Simulation summary

1. C$_{14}$H$_{12}$N$_{2}$O$_{4}$SZn (P$\bar{1}$, #2): r2SCAN+rVV10 N 2p electron count per atom (filled states) 3.7, N 2p-band center vs. VBM (occupied states) -4.65 eV, H 1s electron count per atom (filled states) 0.7, H 1s-band center vs. VBM (occupied states) -5.13 eV, Zn 3d electron count per atom (filled states) 9.9, Zn 3d-band center vs. VBM (occupied states) -4.73 eV
2. ZrV$_{2}$Se$_{4}$ (Cm, #8): r2SCAN 46 component of the elastic stiffness tensor in Voigt notation 8.3 GPa